According to DFT (r2SCAN), Al2 Ba3 Si4 in C2/m, No. 12 has an average net Bader charge per Ba atom of 1.14 e, an average net Bader charge per Al atom of 1.21 e and an average net Bader charge per Si atom of -1.46 e.

According to DFT (r2SCAN), Ni2 Pt1 Sc8 in C2/m, No. 12 has a ρλ figure of merit along the worst transport axis of 61.7 ×10⁻¹⁶ Ω m² and a spin polarisation of the current of 23 %.

According to r2SCAN+rVV10, I1 Se1 Y1 in Pmmn, No. 59 has an electron mass parallel to the a-axis of 0.62 mₑ, an electron effective mass along b of 1.4 mₑ and a me* along c of 1.6 mₑ.

At the r2SCAN+U level, F8 Fe1 Hg2 Rb1 in P-1, No. 2 shows a conduction-band effective mass of 0.74 mₑ.

At the r2SCAN+rVV10 level, Bi2 Pu1 Rb3 Te6 in C2/m, No. 12 shows a formation energy from the elements of -0.97 eV/atom.

At the r2SCAN+rVV10 level, Ag3 Br6 Cl2 Pd1 in C2/m, No. 12 shows a density of electronic states at εF of 0.56 per eV per atom.

At the r2SCAN+U level, Li2CrO3 in C2/c shows an E_hull of 3 meV/atom and a mass density of 3.19 g cm⁻³.

According to r2SCAN+U, Ba3 O40 Ti20 in C2/m, No. 12 has an average atomic basin volume of barium from Bader analysis of 26.3 Å3, an average atomic basin volume of titanium from Bader analysis of 7.1 Å3 and an average atomic basin volume of oxygen from Bader analysis of 13.4 Å3.

According to r2SCAN+rVV10, K1 Te8 V5 in C2/m, No. 12 has a magnetic moment per atom of 0.71 Bohr magnetons per atom.

According to r2SCAN+rVV10 shifted to the HSE06 gap, NbH10C4OS2Cl3 in P1, No. 1 has a static index of refraction (electronic only) of 1.83, an ε∞ of 3.36, a real part of the complex refractive index at 589 nm of 1.88, a birefringence in the long-wavelength limit of 0.070, a 589 nm birefringence of 0.086 and an Abbe coefficient of 23.

At the r2SCAN+U level, Co2 Fe3 O24 P6 Sb1 in P1, No. 1 shows a calculated VBM–CBM gap of 2.85 eV.

At the DFT (r2SCAN) level, Al1 Rh1 Sc2 in Fm-3m, No. 225 shows a reflection dip wavelength λ_dip of 580 nm and a dip reflectance of 28 %.